When stannite copper magnesium tin sulfide is calculated with perturbation theory (r²SCAN), the electronic permittivity, as AMSET was given it is 7.7.
We ran perturbation theory (r²SCAN) on In2Te2S (Cc) (temperature: 600, bands: hse06, carriers: holes, doping: 19) and found that its electronic permittivity, as AMSET was given it is 7.5.
We ran perturbation theory (r²SCAN) on CuGa3P2Se2 (Fmm2) (temperature: 600, bands: hse06, carriers: holes, doping: 19) and found that its electronic permittivity, as AMSET was given it is 9.8.
We ran perturbation theory (r²SCAN) on Tl2Ag2SnTe4 (thallium silver tin telluride) (Fmm2) and found that its electronic permittivity, as AMSET was given it is 12.2.
We ran perturbation theory (r²SCAN) on Mg2Ge2As3P (C2) and found that its electronic permittivity, as AMSET was given it is 9.6.
We ran perturbation theory (r²SCAN) on MgHgTe2 (magnesium mercury telluride) (I-42d) (temperature: 600, bands: hse06, carriers: electrons, doping: 19) and found that its electronic permittivity, as AMSET was given it is 7.7.
When chalcopyrite CuBSe2 (I-42d) is calculated with perturbation theory (r²SCAN), the electronic permittivity, as AMSET was given it is 8.8.
When RbAs (rubidium arsenide) (P212121) is calculated with perturbation theory (r²SCAN), the electronic permittivity, as AMSET was given it is 6.4.
When β-arsenic tritelluride (R-3m) is calculated with perturbation theory (r²SCAN), the electronic permittivity, as AMSET was given it is 49.4.
When Tl3NbSe4 (I-43m) is calculated with perturbation theory (r²SCAN), the electronic permittivity, as AMSET was given it is 7.7.
We ran perturbation theory (r²SCAN) on 1T-hafnium diselenide (temperature: 600, bands: hse06, carriers: holes, doping: 19) and found that its electronic permittivity, as AMSET was given it is 9.5.
When Cd2SbBr (I-42d) is calculated with perturbation theory (r²SCAN), the electronic permittivity, as AMSET was given it is 7.2.